Simulation summary

solid HfSn(OtBu)6, molecular crystal, P3, Z = 3 (primitive cell) by rev-vdW-DF2 → mean Hf-O bond length 2.121 Å, mean Sn-O bond length 2.127 Å, mean bridged Hf-Sn distance 3.219 Å, shortest intermolecular hydrogen–hydrogen contact distance 2.13 Å, shortest intermolecular C···H distance 2.82 Å, shortest intermolecular carbon–carbon contact distance 3.62 Å
solid Hf(C6H10NO)2(NEt2)2 (C6H10NO has SMILES CN=C(C)C=C(C)[O-]), molecular crystal, space group C2/c, Z = 2 in the primitive cell, hypothetical structure based on the Zr analogue by rev-vdW-DF2 → mean Hf-O bond length 2.060 Å, mean Hf-N bond length 2.210 Å, shortest intermolecular C···H distance 2.76 Å, shortest intermolecular hydrogen–hydrogen contact distance 2.23 Å, shortest intermolecular carbon–carbon contact distance 3.41 Å
solid Hf(C11H19O4)2(OtBu)2 (C11H19O4 has SMILES CC(C)(C)OC(=O)C=C([O-])OC(C)(C)C), hypothetical molecular solid isotypic with the zirconium analogue, ordered approximant of a disordered crystal, P-1, Z(primitive) = 4 by rev-vdW-DF2 → mean Hf-O bond length 2.076 Å, shortest intermolecular C···H distance 2.70 Å, shortest intermolecular hydrogen–hydrogen contact distance 2.16 Å, shortest intermolecular O···H distance 2.46 Å
solid Hf(C11H19O4)2(NEt2)2 (C11H19O4 has SMILES CC(C)(C)OC(=O)C=C([O-])OC(C)(C)C), ordered model of a disordered molecular solid, P-1 symmetry, primitive-cell Z = 4 by rev-vdW-DF2 → mean Hf-O bond length 2.150 Å, mean Hf-N bond length 2.064 Å, shortest intermolecular O···H distance 2.32 Å, shortest intermolecular C···H distance 2.64 Å, shortest intermolecular hydrogen–hydrogen contact distance 2.17 Å